First-principles data

compound, symmetry, functional, formation energy per atom [eV atom⁻¹]
BaSrMgWO6, P4/nmm, HSE06 hybrid DFT, -2.79
ordered In0.5Al0.5N, Pna2_1, HSEsol, -0.80